non-crystalline silicon lanthanum titanium oxide (La/(Si+La+Ti) = 0.47, Ti/(Si+La+Ti) = 0.05) by a learned potential → density 4.488 g/cc, number of atoms per unit volume 68.305 atoms/nm³, mean cation co-ordination number 5.642
non-crystalline Se-Ge-As (12 at.% Ge and 5 at.% As, balance Se) by r²SCAN+rVV10 (remark: a learned potential made the glass) → density 4.273 g/cc, elastic modulus (E) 14.641 GPa, average CN 2.290, mean bond length ⟨d⟩ 2.379 Å, energy of formation from the elements -0.036 eV atom⁻¹
a-Fe-B-Si (18 at.% B and 12 at.% Si, balance Fe) by r²SCAN (remark: a learned potential made the glass) → density 6.938 g/cc, average CN 11.975, mean bond length ⟨d⟩ 2.468 Å, energy of formation from the elements -0.049 eV atom⁻¹
non-crystalline Se-Ge-Si-Te (22 at.% Ge, 14 at.% Si and 12 at.% Te, balance Se) by r²SCAN+rVV10 (remark: a learned potential made the glass) → density 4.10 g/cc